Computed values

formula	space group	theory	formation energy [eV/atom]
tetragonal Ru4RhPdAg6Zn3Ge2Si	P4mm, No. 99	r²SCAN	-0.24
tetragonal Ti3N5	P4/mmm, No. 123	PBEsol	-1.34